Ge(100)-(2×1) with 0.5 ML SH and 0.5 ML H, one of each per dimer, every SH on the same side of the dimer row, reaction S-H* + ZnEt2 → S-ZnEt* + C2H6 (first ligand exchange), 1.28 nm² surface cell by transition-state theory on ωB97M-V//r2SCAN+rVV10 with a CCSD(T) cluster correction (remark: r2SCAN+rVV10 missed its lab check on barriers) => log10 of the rate constant in s⁻¹ from the adsorbed state at 100 °C 3.2, log10 of the rate constant in s⁻¹ from the adsorbed state at 200 °C 5.1, log10 of the rate constant in s⁻¹ from the adsorbed state at 300 °C 6.4, log10 of the rate constant in s⁻¹ from the adsorbed state at 400 °C 7.3